* CsCl-type TlCl: HSEsol zone-center transverse-optic mode frequency ωTO 46.1 cm⁻¹; vs measured: zone-centre TO phonon = 63.7 cm⁻¹ (single crystal, 298 K)
* Sc3CrO6 in R-3: r2SCAN+D3 (remark: the highest polar mode's) zone-center transverse-optic mode frequency ωTO 640 cm⁻¹
* ZrSnS3 in Pnma, #62: r2SCAN+D3 (remark: the highest polar mode's) zone-center transverse-optic mode frequency ωTO 338 cm⁻¹
* YVO4 in I4_1/amd, #141: DFT (PBEsol) (remark: the highest polar mode's) zone-center transverse-optic mode frequency ωTO 816 cm⁻¹